DFT results

HSE06+D3(BJ) gives a W vacancy near the interface of amorphous HfO2 on monolayer WSe2 (3.2 Å into the monolayer WSe2 from interface 1, at a site bonded to 6 Se) (remark: one site in one model; the carrier is trapped on other atoms nearby; this method missed its lab check) an ε_vert(-1 → -2) − E_VBM(monolayer WSe2) of 1.08 eV, a reorganisation energy released in charge state -2 after vertical charge transition from -1 of 0.26 eV, an ε_vert(-2 → -1) − E_VBM(monolayer WSe2) of 0.62 eV, a reorganisation energy released in charge state -1 after vertical charge transition from -2 of 0.20 eV and a ΔQ = (Σ mi ΔR_i²)^½ between charge states -1 and -2 of 3.0 amu^½ Å.